compound	symmetry	case	method	remark	result
Ca2CuS3	Immm	-	HSE06	without LO-TO splitting	highest phonon wavenumber at q = 0 (without LO–TO splitting) 376 cm^-1
Ca₃ZnO₄	Pm-3m	-	LDA	-	electron effective mass 0.21 m₀
Ga₃AlAsN₃	Pm	-	rVV10	-	electronic density of states near the Fermi level (within about 0.2 eV) 0.083 states/eV per atom
CsYSTe	R3m	-	HISS	-	minimum optical phonon frequency ω_min at the Γ point (imaginary modes negative) 55.77 cm^-1
HZO	Pc	under biaxial strain of -0.5% in the (001) plane	r2SCAN	-	atomic volume 11 Å3/atom
TiSi₃C₄	R3m	-	PET-OMat-S (machine-learned potential)	-	atomic volume 11 Å3/atom
Rb₂KTlI₄	P2/m	-	r2SCAN	-	minimum optical phonon frequency ω_min at the Γ point (imaginary modes negative) 23.41 cm^-1; average high-frequency dielectric constant 3.127; directionally averaged long-wavelength refractive index 1.768
GaAl2SbAs2	Imm2	-	PBEsol	-	formation energy -0.3 eV/atom
Mo₃B₄	Immm	-	PET-OMat-S (machine-learned potential)	-	atomic volume 10 Å3/atom
chalcopyrite magnesium silicon arsenide	I-42d	-	PBEsol	-	atomic volume 23 Å3/atom
Ga2AlNAs2	I-4m2	at 10 GPa	r2SCAN	-	atomic volume 17 Å3/atom
Hf₃SeS₂	Cmcm	-	r2SCAN	-	atomic volume 18 Å3/atom
ScSbO4	Cmmm	-	LMBJ	-	direction-averaged hole mass m_h (harmonic mean) 2.215 m₀
AlV3O6	R3	-	PBEsol	not the ground state	atomic volume 10 Å3/atom
Co₂MnIn	Fm-3m	-	r2SCAN	-	magnetic moment 1.5 Bohr magnetons per atom
Ti₂N₂O	C2/m	-	PBEsol	-	minimum optical phonon frequency ω_min at the Γ point (imaginary modes negative) 141.7 cm^-1
Ga₆ScAlO₁₂	R-3	-	WC	doubtful: it includes the strain energy of another functional's geometry	formation energy -2.2 eV/atom
RbAgTiF₆	P312	-	BEEF-vdW	-	Hill shear modulus 7.17 GPa; Young's modulus (Voigt–Reuss–Hill average) 19.28 GPa; elastic constant C11 42.87 GPa; elastic constant C12 30.49 GPa; elastic constant C13 13.30 GPa
AlBNP	Pmc2₁	under biaxial strain of +3% in the (100) plane	HSE06	-	calculated direct band gap 1.766 eV
TiMoPtAl₅	Pmm2	-	PET-OMat-S (machine-learned potential)	-	minimum optical phonon frequency ω_min at the Γ point (imaginary modes negative) 88.80 cm^-1
Au₃SnSb₂	I4/mmm	-	SG4	-	atomic volume 22 Å3/atom
Rb₂HfF₄Cl₂	C2/m	-	HSE06	-	θ_D from elastic constants 165.2 K
Zr₂InB₂	Cmmm	-	r2SCAN	-	crystal density 6.899 g/cm³; mean NN distance 2.286 Å; unit-cell parameter a 3.139 Å; b lattice parameter 14.35 Å; cell length c 3.408 Å; average Zr-site bond length (6 nearest neighbors) 2.512 Å
Li4CuAsBrCl	Imm2	-	rev-vdW-DF2	-	atomic volume 22 Å3/atom